Simulation summary

Zn3Sn2O7 (Cmc21); r2SCAN's bands fitted to HSE06's (with spin-orbit coupling); HSE06 band gap of the underlying bands, including spin–orbit coupling: 2.99 eV
MgHg3Te4 (P-43m); r2SCAN's bands fitted to HSE06's (with spin-orbit coupling); HSE06 band gap of the underlying bands, including spin–orbit coupling: 0.48 eV
Rb2Sn2S3 (I213); r2SCAN's bands fitted to HSE06's (with spin-orbit coupling); HSE06 band gap of the underlying bands, including spin–orbit coupling: 1.42 eV
chalcopyrite lithium aluminum ditelluride; r2SCAN's bands fitted to HSE06's (with spin-orbit coupling); HSE06 band gap of the underlying bands, including spin–orbit coupling: 2.84 eV
TlPt2Se3 (P-3m1), temperature: 900, bands: hse06, carriers: holes, doping: 19; r2SCAN's bands fitted to HSE06's (with spin-orbit coupling); HSE06 band gap of the underlying bands, including spin–orbit coupling: 0.50 eV
NaGaW2O8 (P2/c); r2SCAN's bands fitted to HSE06's (with spin-orbit coupling); HSE06 band gap of the underlying bands, including spin–orbit coupling: 4.63 eV
SnGe2O6 (C2/c); r2SCAN's bands fitted to HSE06's (with spin-orbit coupling); HSE06 band gap of the underlying bands, including spin–orbit coupling: 4.29 eV
BaSe2S (P21), temperature: 900, bands: hse06, carriers: electrons, doping: 19; r2SCAN's bands fitted to HSE06's (with spin-orbit coupling); HSE06 band gap of the underlying bands, including spin–orbit coupling: 2.04 eV